Calculated properties

| Formula | Space group | System | Method | Remark | Result |
|---|---|---|---|---|---|
| Si(001)-(2×1):H surface, apart from the reacting sites | - | reaction Ge2H6(g) → Ge2H5* + H* (dissociative adsorption) at the two atoms of one dimer (bare Si and bare Si), 2.36 nm² supercell | rev-vdW-DF2//r2SCAN+rVV10 | r2SCAN+rVV10 missed its lab check on barriers | activation barrier (from the adsorbed state) 0.24 eV; transition-state energy (relative to the separated reactants) -0.23 eV; reverse barrier 2.23 eV; overall barrier (largest rise from any state to a later one) 0.24 eV |
| YPtSn | Pnma | structure optimized with r2SCAN, axes chosen so that c > a > b | HSE06 + Boltzmann transport with a constant mean free path | the same calculation in r2SCAN missed its lab check; a component's sign depends on the scattering that is assumed; so anisotropic that a polycrystal's value can lie far from the mean | ordinary weak-field Hall coefficient at 295 K (negative if electron-like) (field along a) 5.71 ×10⁻¹⁰ m³/C; ordinary weak-field Hall coefficient at 295 K (negative if electron-like) (field along b) -1.59 ×10⁻¹⁰ m³/C; ordinary weak-field Hall coefficient at 295 K (negative if electron-like) (field along c) 3.01 ×10⁻¹⁰ m³/C; ordinary weak-field Hall coefficient at 295 K (negative if electron-like) (averaged over directions) 2.38 ×10⁻¹⁰ m³/C |
| the aqueous cleavage of the Si-H bond of SiH(GeH3)F-H (a cluster model of SiGe) by HF | - | 3 further explicit waters, etchant at 1 mol/L, associative path | ωB97M-V/SMD//B3LYP-D4 | this method missed its lab check; the change with temperature is unreliable | Gibbs energy barrier at 80 °C (largest rise from the reactants or any minimum reached first) 72.1 kJ/mol; log10 of the Eyring rate per bond in s⁻¹ (80 °C, 1 mol/L of etchant) 2.2 |
| SiHCl3 + Al(CH3)3 → SiHCl2CH3 + Al(CH3)2Cl ligand-exchange transition state in the gas phase | - | S = 0 pathway | ωB97X-D3(BJ) | - | magnitude of the imaginary frequency 84 cm-1; total Hirshfeld charge on the first reactant's atoms -0.11 e |